Computed values

## hexagonal La2O3 [P-3m1], Cu on La's site, charge -1, spin 1/2, about Cs symmetry, nucleus: La with 7 O at 2.33 to 2.95 Å, 4.01 Å from the atom with the most spin
HSE06 results
remark: hardly checked against measurements for such a metal; the isotropic part lacks core polarization
isotropic HFCC for lanthanum-139: 5.46 MHz
axial component T of the ¹³⁹La A-tensor (A∥ = a_iso + 2T): 1.78 MHz

## an extra Ar atom in amorphous Ti35Si22N43, mean over cells, without zero-point energy
PBEsol on rescaled r2SCAN geometries results
remark: not checked against measurements; leaves out a cell with no converged saddle; for H in metallic glasses such barriers are mostly above the measured ones; a learned potential made the glass
permeation activation energy per atom relative to Ar gas: 6.87 eV